Calculations on NaTl2HoI6 in R3 with r²SCAN+rVV10 shifted to the HSE06 gap yield a refractive index for 589 nm light polarised normal to the c axis of 2.21 and a nc(589 nm) of 2.16.